First-principles data

Task: estimate the DD-RSH-CAM result for N on P's site in In4AsP3 (P-43m) (an ordered alloy).
Answer: only stable charge 0.00 e